First-principles data

## aqueous reaction in which HF breaks the Ge-Ge bond of the Ge model cluster GeH2(GeH3)-GeH3, 3 further explicit waters, etchant at 1 mol/L, direct path with no adduct
ωB97M-V/SMD//B3LYP-D4 results
remark: this method missed its lab check
Gibbs free energy of the reactant complex relative to the separated reactants at 25 °C: 24.5 kJ/mol
G(TS) − G(separated reactants) at 25 °C for forming Ge-F, breaking Ge-Ge and transferring 4 H: 159.7 kJ/mol
ΔGPC relative to isolated reactants (T = 25 °C): 32.6 kJ/mol

## aqueous oxidation of the Si-Si bond of Si(SiH3)2(OH)-SiH3 (a cluster model of silicon) by H2O2 with F⁻, 3 further explicit waters, etchant at 1 mol/L, its parts already together, multistep oxidation
PBE0-D3(BJ)/SMD//B3LYP-D4 results
remark: this method missed its lab check
Gibbs free energy of the reactant complex relative to the separated reactants at 25 °C: 4.6 kJ/mol
activation free energy ΔG‡ from the isolated reactants to TS1 at 25 °C (H transfer with formation of the Si-O bond): 58.2 kJ/mol
ΔG(INT) vs. separated reactants (bond intact, 25 °C): 56.1 kJ/mol
relative Gibbs energy of TS2 at 25 °C (forming Si-O, breaking Si-Si and O-O, transferring H, separated reactants = 0): 70.9 kJ/mol
ΔGPC relative to isolated reactants (T = 25 °C): -476.9 kJ/mol

## the aqueous cleavage of the Y-O bond of Y(OH)2(H2O)-OSi(OH)3 (a cluster model of a silicate of Y) by H2O2 (keeping its O-O bond), 3 further explicit waters, etchant at 1 mol/L, a path on which the metal first binds the new group
LC-ωPBE-D3(BJ)/SMD//B3LYP-D4 results
remark: this method missed its lab check; includes the metal's uptake of water; the metal may hold too few waters; forms with a further bridge, which can be much lower, were left out
Gibbs free energy of the reactant complex relative to the separated reactants at 25 °C: -47.1 kJ/mol
Gibbs free energy change at 25 °C from the separated reactants to transition state 1 (Y-O bond-forming step): -27.9 kJ/mol
ΔG of the first intermediate (bond unbroken, new non-aqua ligand on the metal) vs. separated reactants at 25 °C: -41.6 kJ/mol
G_rel of the 2nd TS (2 H transfers, T = 25 °C, zero at isolated reactants): -29.0 kJ/mol
relative free energy of the bond-intact second intermediate bearing a new non-aqua ligand on the metal (25 °C, sum of isolated reactants set to zero): -53.6 kJ/mol
ΔG‡ of TS3 (step with 2 H transfers) with respect to the separated reactants at 25 °C: -33.3 kJ/mol

## aqueous cleavage of the Si-Si bond of SiH2(OH)-SiH2PH2 (a cluster model of phosphorus-doped silicon) by water, 3 further explicit waters, in pure water, direct path with no adduct
PBE0-D3(BJ)/SMD//B3LYP-D4 results
remark: this method missed its lab check
Gibbs free energy of the reactant complex relative to the separated reactants at 25 °C: 10.9 kJ/mol
relative Gibbs free energy of transition state 1 at 25 °C (Si–O bond making, Si–Si bond breaking and H transfer, separated reactants = 0): 102.6 kJ/mol
G_rel of the intermediate after bond scission and attachment of a new group to the center (25 °C, reference: separated reactants): 74.0 kJ/mol
free energy of the hydrogen-transfer transition state TS2 with respect to the isolated reactants at 25 °C: 74.2 kJ/mol
ΔGPC relative to isolated reactants (T = 25 °C): -69.3 kJ/mol

## wet chemical oxidation of the Si-Si bond in silicon (cluster model Si(SiH3)2(OH)-SiH3) by aqueous HO2⁻, 1 further explicit water, etchant at 1 mol/L, multistep oxidation
DLPNO-CCSD(T)/CBS//B3LYP-D4 plus ωB97M-V/SMD solvation results
remark: this method missed its lab check; with so few waters the separated reactants lie too high, so the etchant seems too reactive
Gibbs free energy of the reactant complex relative to the separated reactants at 25 °C: -14.1 kJ/mol
Gibbs free energy change at 25 °C from the separated reactants to transition state 1 (Si-O bond-forming step): 16.8 kJ/mol
G(adduct intermediate) − G(separated reactants) at 25 °C: -4.3 kJ/mol
ΔGPC relative to isolated reactants (T = 25 °C): -548.8 kJ/mol

## Si–N bond cleavage by aqueous OH⁻ in the silicon nitride cluster model Si(NHSiH3)2(NH2)-NHSiH3, 3 further explicit waters, etchant at 1 mol/L, associative path
ωB97M-V/SMD//B3LYP-D4 results
remark: this method missed its lab check
Gibbs free energy of the reactant complex relative to the separated reactants at 25 °C: 30.8 kJ/mol
Gibbs free energy change at 25 °C from the separated reactants to transition state 1 (Si-O bond-forming step): 53.8 kJ/mol
ΔG(INT1, adduct) at 25 °C relative to separated reactants: 29.2 kJ/mol
free energy of the hydrogen-transfer transition state TS2 with respect to the isolated reactants at 25 °C: 55.1 kJ/mol
ΔG(IM2) relative to isolated reactants (adduct, T = 25 °C): 49.3 kJ/mol
ΔGPC relative to isolated reactants (T = 25 °C): -27.3 kJ/mol

## aqueous oxidation of the Ge-H bond of GeH(GeH3)2-H (a cluster model of germanium) by peracetic acid with HF, 3 further explicit waters, etchant at 1 mol/L, its parts already together, one-step oxidation
PBE0-D3(BJ)/SMD//B3LYP-D4 results
remark: this method missed its lab check
Gibbs free energy of the reactant complex relative to the separated reactants at 25 °C: 19.1 kJ/mol
free-energy barrier from the separated reactants for formation of the Ge–O and H–O bonds with cleavage of the Ge–H and O–O bonds at 25 °C: 91.7 kJ/mol
ΔGPC relative to isolated reactants (T = 25 °C): -344.4 kJ/mol

## silicon nitride wet-etch step in which H2O cleaves the Si-N bond of the model cluster Si(NHSiH3)(NH2)2-NHSiH3 in aqueous solution, 3 further explicit waters, in pure water, associative path
ωB97M-V/C-PCM//B3LYP-D4 results
remark: this method missed its lab check
Gibbs free energy of the reactant complex relative to the separated reactants at 25 °C: 17.7 kJ/mol
Gibbs free energy change at 25 °C from the separated reactants to transition state 1 (Si-O bond-forming step): 84.6 kJ/mol
ΔG(INT1, adduct) at 25 °C relative to separated reactants: 5.1 kJ/mol
free energy of the hydrogen-transfer transition state TS2 with respect to the isolated reactants at 25 °C: 48.9 kJ/mol
ΔG(IM2) relative to isolated reactants (adduct, T = 25 °C): 44.5 kJ/mol
Gibbs energy ΔG at 25 °C of the third intermediate (an adduct) referenced to infinitely separated reactants: 33.1 kJ/mol

## cleavage of the Ti–O bond by H3PO4 in water for the TiF3-OTi(OH)3 cluster model of TiO2, 3 further explicit waters, etchant at 1 mol/L, a path on which the metal first binds the new group
PBE0-D3(BJ)/SMD//B3LYP-D4 results
remark: this method missed its lab check; includes the metal's uptake of water; the metal may hold too few waters; forms with a further bridge, which can be much lower, were left out
Gibbs free energy of the reactant complex relative to the separated reactants at 25 °C: -18.2 kJ/mol
activation free energy ΔG‡ from the isolated reactants to TS1 at 25 °C (H transfer with formation of the Ti-O bond): 3.9 kJ/mol
ΔG of the first intermediate (bond unbroken, new non-aqua ligand on the metal) vs. separated reactants at 25 °C: -36.2 kJ/mol
free energy of the hydrogen-transfer transition state TS2 with respect to the isolated reactants at 25 °C: -17.7 kJ/mol
relative free energy of the bond-intact second intermediate bearing a new non-aqua ligand on the metal (25 °C, sum of isolated reactants set to zero): -19.9 kJ/mol
Gibbs free energy change from the isolated reactants to transition state 3 (titanium–oxygen bond scission) at 25 °C: 8.8 kJ/mol

## the aqueous cleavage of the W-O bond of WO2(OH)-OWO2OH (a cluster model of WO3) by acid hydrolysis with H3O⁺, 3 further explicit waters, etchant at 1 mol/L, hydrolysis
LC-ωPBE-D3(BJ)/SMD//B3LYP-D4 results
remark: this method missed its lab check; probably too high, as the hydronium must stay beside the bond; includes the metal's uptake of water; the metal may hold too few waters; forms with a further bridge, which can be much lower, were left out
Gibbs free energy of the reactant complex relative to the separated reactants at 25 °C: -1.0 kJ/mol
Gibbs energy of the activated complex for tungsten–oxygen bond rupture minus that of the isolated reactants at 25 °C: 48.2 kJ/mol
ΔGPC relative to isolated reactants (T = 25 °C): 40.0 kJ/mol

## the aqueous cleavage of the Ti-O bond of Ti(OH)3-OTi(OH)3 (a cluster model of TiO2) by HF2⁻, 3 further explicit waters, etchant at 1 mol/L, a path on which the metal first binds the new group
PBE0-D3(BJ)/SMD//B3LYP-D4 results
remark: this method missed its lab check; includes the metal's uptake of water; the metal may hold too few waters; forms with a further bridge, which can be much lower, were left out
Gibbs free energy of the reactant complex relative to the separated reactants at 25 °C: -8.3 kJ/mol
activation free energy ΔG‡ from the isolated reactants to TS1 at 25 °C (H transfer with formation of the Ti-F bond): 10.4 kJ/mol
ΔG of the first intermediate (bond unbroken, new non-aqua ligand on the metal) vs. separated reactants at 25 °C: -29.2 kJ/mol
free energy of the second transition state (formation of the Ti–F bond) relative to the isolated reactants at 25 °C: 0.6 kJ/mol
relative free energy of the bond-intact second intermediate bearing a new non-aqua ligand on the metal (25 °C, sum of isolated reactants set to zero): -45.0 kJ/mol
G(TS3, H transfer) − G(isolated reactants) at 25 °C: -4.0 kJ/mol

## aqueous cleavage of the Si-H bond of Si(SiH3)(PH2)(OH)-H (a cluster model of silicon with phosphorus) by water, 3 further explicit waters, in pure water, associative path
r2SCAN-D4/SMD//B3LYP-D4 results
remark: this method missed its lab check
Gibbs free energy of the reactant complex relative to the separated reactants at 25 °C: 8.0 kJ/mol
G(adduct intermediate) − G(separated reactants) at 25 °C: 71.9 kJ/mol
ΔG‡ of TS2 (Si–H scission with H transfer, 25 °C) measured from the separated reactants: 76.4 kJ/mol
ΔGPC relative to isolated reactants (T = 25 °C): -69.3 kJ/mol

## the aqueous cleavage of the Si-N bond of Si(OH)3-N(SiH3)2 (a cluster model of silicon nitride) by H2SO4, 3 further explicit waters, etchant at 1 mol/L, its parts already together, associative path
LC-ωPBE-D3(BJ)/SMD//B3LYP-D4 results
remark: this method missed its lab check
Gibbs free energy of the reactant complex relative to the separated reactants at 25 °C: 11.4 kJ/mol
activation free energy ΔG‡ from the isolated reactants to TS1 at 25 °C (H transfer with formation of the Si-O bond): 43.3 kJ/mol
G(adduct intermediate) − G(separated reactants) at 25 °C: 23.9 kJ/mol
Gibbs energy of the Si–N cleavage transition state (TS2) at 25 °C measured from the reactants at infinite separation: 36.5 kJ/mol
ΔGPC relative to isolated reactants (T = 25 °C): 4.2 kJ/mol

## the aqueous cleavage of the Zr-O bond of Zr(OH)3-OZr(OH)3 (a cluster model of ZrO2) by HF with H3O⁺, 3 further explicit waters, etchant at 1 mol/L, its parts already together, a path on which the metal first binds the new group
ωB97M-V/C-PCM//B3LYP-D4 results
remark: this method missed its lab check; includes the metal's uptake of water; the metal may hold too few waters; forms with a further bridge, which can be much lower, were left out
Gibbs free energy of the reactant complex relative to the separated reactants at 25 °C: -174.6 kJ/mol
Gibbs free energy change at 25 °C from the separated reactants to transition state 1 (Zr-F bond-forming step): -126.2 kJ/mol
ΔG of the intermediate vs. separated reactants (bond intact, new ligand other than H2O on the metal, 25 °C): -228.7 kJ/mol
Gibbs energy of the Zr–O cleavage transition state (TS2) at 25 °C measured from the reactants at infinite separation: -169.6 kJ/mol
ΔGPC relative to isolated reactants (T = 25 °C): -171.2 kJ/mol

## hydrolysis of Si(OH)3–OSi(OH)3 (a cluster mimicking SiO2) at the Si–O bond promoted by H2SO4(aq), 3 further explicit waters, etchant at 1 mol/L, its parts already together, associative path
ωB97M-V/C-PCM//B3LYP-D4 results
remark: this method missed its lab check
Gibbs free energy of the reactant complex relative to the separated reactants at 25 °C: 3.8 kJ/mol
ΔG(INT1, adduct) at 25 °C relative to separated reactants: 51.2 kJ/mol
free energy of the hydrogen-transfer transition state TS2 with respect to the isolated reactants at 25 °C: 61.2 kJ/mol
ΔG(IM2) relative to isolated reactants (adduct, T = 25 °C): 62.0 kJ/mol
ΔG(isolated reactants → TS3) at 25 °C with Si-O bond breaking and H transfer in TS3: 64.9 kJ/mol
ΔGPC relative to isolated reactants (T = 25 °C): 35.3 kJ/mol

## aqueous cleavage of the Zn-O bond of Zn(OH)(H2O)2-OZn(OH)(H2O)2 (a cluster model of an oxide of In, Ga, Zn or Sn, such as IGZO or ITO) by HF2⁻ with NH4⁺, 3 further explicit waters, etchant at 1 mol/L, its parts already together, a path on which the metal first binds the new group
LC-ωPBE-D3(BJ)/SMD//B3LYP-D4 results
remark: this method missed its lab check; includes the metal's uptake of water; the metal may hold too few waters; forms with a further bridge, which can be much lower, were left out
Gibbs free energy of the reactant complex relative to the separated reactants at 25 °C: -33.9 kJ/mol
Gibbs free energy change at 25 °C from the separated reactants to transition state 1 (Zn-F bond-forming step): -14.0 kJ/mol
ΔG of the intermediate vs. separated reactants (bond intact, new ligand other than H2O on the metal, 25 °C): -40.9 kJ/mol
Gibbs energy of the Zn–O cleavage transition state (TS2) at 25 °C measured from the reactants at infinite separation: -4.3 kJ/mol
ΔGPC relative to isolated reactants (T = 25 °C): -20.3 kJ/mol

## Si-H bond cleavage in Si(GeH3)2(SiH3)-H (SiGe cluster model) by aqueous OH⁻, 3 further explicit waters, etchant at 1 mol/L, associative path
r2SCAN-D4/SMD//B3LYP-D4 results
remark: this method missed its lab check
Gibbs free energy of the reactant complex relative to the separated reactants at 25 °C: 32.7 kJ/mol
Gibbs free energy change at 25 °C from the separated reactants to transition state 1 (Si-O bond-forming step): 52.5 kJ/mol
ΔG(INT1, adduct) at 25 °C relative to separated reactants: 29.6 kJ/mol
Gibbs energy of the Si–H cleavage transition state (TS2) at 25 °C measured from the reactants at infinite separation: 72.3 kJ/mol
ΔG of the second intermediate vs. separated reactants (bond broken, new group bound to the center, 25 °C): 49.1 kJ/mol
ΔGPC relative to isolated reactants (T = 25 °C): -60.2 kJ/mol

## H3O⁺-assisted cleavage of the Si–O bond by H3PO4 in water for the Si(OSiH3)F2-OSiH3 cluster model of SiO2, 3 further explicit waters, etchant at 1 mol/L, its parts already together, associative path
ωB97M-V/SMD//B3LYP-D4 results
remark: this method missed its lab check
Gibbs free energy of the reactant complex relative to the separated reactants at 25 °C: 23.7 kJ/mol
ΔG(INT1, adduct) at 25 °C relative to separated reactants: 54.3 kJ/mol
ΔG(IM2) relative to isolated reactants (adduct, T = 25 °C): 47.9 kJ/mol
Gibbs energy ΔG at 25 °C of the third intermediate (an adduct) referenced to infinitely separated reactants: 57.6 kJ/mol
Gibbs free energy change from the isolated reactants to transition state 3 (silicon–oxygen bond scission) at 25 °C: 61.8 kJ/mol
ΔGPC relative to isolated reactants (T = 25 °C): 40.6 kJ/mol

## Si–H bond-breaking reaction of silicon with HF in aqueous media (cluster model: SiH2(SiH3)–H), 3 further explicit waters, etchant at 1 mol/L, direct path with no adduct
ωB97M-V/C-PCM//B3LYP-D4 results
remark: this method missed its lab check
Gibbs free energy of the reactant complex relative to the separated reactants at 25 °C: 33.9 kJ/mol
activation free energy ΔG‡ for Si–H scission with Si–F bond formation and 4 H transfers at 25 °C (referenced to infinitely separated reactants): 96.3 kJ/mol
ΔGPC relative to isolated reactants (T = 25 °C): -41.0 kJ/mol

## the aqueous oxidation of the Ge-H bond of GeH2(GeH3)-H (a cluster model of germanium) by peracetic acid, 3 further explicit waters, etchant at 1 mol/L, one-step oxidation
ωB97M-V/C-PCM//B3LYP-D4 results
remark: this method missed its lab check
Gibbs free energy of the reactant complex relative to the separated reactants at 25 °C: 37.5 kJ/mol
ΔGPC relative to isolated reactants (T = 25 °C): -329.1 kJ/mol

## the aqueous cleavage of the Si-N bond of Si(NHSiH3)2(OH)-NHSiH3 (a cluster model of silicon nitride) by HF2⁻, 3 further explicit waters, etchant at 1 mol/L, associative path
LC-ωPBE-D3(BJ)/SMD//B3LYP-D4 results
remark: this method missed its lab check
Gibbs free energy of the reactant complex relative to the separated reactants at 25 °C: 24.7 kJ/mol
Gibbs free energy change at 25 °C from the separated reactants to transition state 1 (Si-F bond-forming step): 61.3 kJ/mol
ΔG(INT1, adduct) at 25 °C relative to separated reactants: 32.9 kJ/mol
G_rel of the 2nd TS (2 H transfers, T = 25 °C, zero at isolated reactants): 47.6 kJ/mol
ΔG(IM2) relative to isolated reactants (adduct, T = 25 °C): 3.2 kJ/mol
Gibbs free energy change from the isolated reactants to transition state 3 (silicon–nitrogen bond scission) at 25 °C: 16.7 kJ/mol

## acidic Si–N hydrolysis (cluster: Si(CH3)(OH)2-NHSiH3, model for: SiCN, etchant: aq. H3O⁺), 3 further explicit waters, etchant at 1 mol/L, associative path
r2SCAN-D4/SMD//B3LYP-D4 results
remark: this method missed its lab check
Gibbs free energy of the reactant complex relative to the separated reactants at 25 °C: 17.4 kJ/mol
Gibbs free energy change at 25 °C from the separated reactants to transition state 1 (Si-O bond-forming step): 42.0 kJ/mol
G(adduct intermediate) − G(separated reactants) at 25 °C: 25.5 kJ/mol
Gibbs free energy of TS2 (Si–N bond cleavage with H transfer) relative to the separated reactants at 25 °C: 32.8 kJ/mol
ΔGPC relative to isolated reactants (T = 25 °C): -33.8 kJ/mol

## reaction of the F⁻ anion with Si(OH)3–OSiH3 (model compound for SiO2) that cleaves the Si–O linkage in water, 2 further explicit waters, etchant at 1 mol/L, associative path
LC-ωPBE-D3(BJ)/SMD//B3LYP-D4 results
remark: this method missed its lab check
Gibbs free energy of the reactant complex relative to the separated reactants at 25 °C: 1.7 kJ/mol
Gibbs free energy change at 25 °C from the separated reactants to transition state 1 (Si-F bond-forming step): 31.7 kJ/mol
G(adduct intermediate) − G(separated reactants) at 25 °C: 16.4 kJ/mol
Gibbs energy of the Si–O cleavage transition state (TS2) at 25 °C measured from the reactants at infinite separation: 51.3 kJ/mol
ΔGPC relative to isolated reactants (T = 25 °C): 23.7 kJ/mol

## Sn–O bond cleavage in Sn(CH3)(OH)2-OSn(OH)2CH3 (tin-oxo photoresist cluster model) by HBr in aqueous solution, 3 further explicit waters, etchant at 1 mol/L, its parts already together, a path on which the metal first binds the new group
r2SCAN-D4/SMD//B3LYP-D4 results
remark: this method missed its lab check; includes the metal's uptake of water; the metal may hold too few waters; forms with a further bridge, which can be much lower, were left out
Gibbs free energy of the reactant complex relative to the separated reactants at 25 °C: -39.4 kJ/mol
Gibbs free energy change at 25 °C from the separated reactants to transition state 1 (Sn-Br bond-forming step): -21.2 kJ/mol
ΔG of the intermediate vs. separated reactants (bond intact, new ligand other than H2O on the metal, 25 °C): -65.0 kJ/mol
ΔGPC relative to isolated reactants (T = 25 °C): -41.9 kJ/mol